compound & system & theory & remark & areal number density of film O to electrode W contacts [per nm²] & shortest contact distance between film O and electrode W atoms [angstrom] & average contact length d$_{avg}$ from oxygen in the film to tungsten in the electrode [angstrom] & areal number density of film Zr to electrode W contacts [per nm²] & shortest contact distance between film Zr and electrode W atoms [angstrom] & average contact length d$_{avg}$ from zirconium in the film to tungsten in the electrode [angstrom] \\
\hline
MFM capacitor at V = 0 (film: Pca21 Hf$_{0.5}$Zr$_{0.5}$O$_{2}$ (001), both electrodes: W (110)) & 8 cation planes thick, ordered alloy, at -1% biaxial strain, bcc W strained to fit the film, abrupt single-domain model, polarization counted from cubic fluorite, at the interface that the polarization points toward & r2SCAN+rVV10 & not checked against measurements & 9.0 & 2.03 & 2.10 & 15.5 & 2.82 & 3.25 \\